Computed values

rev-vdW-DF2 predicts that CdSiAsCl (P3m1, no. 156) (at 6 GPa) has a near-Fermi-level density of states (DOS, window half-width ≈ 0.2 eV) of 0.360 states/eV per atom.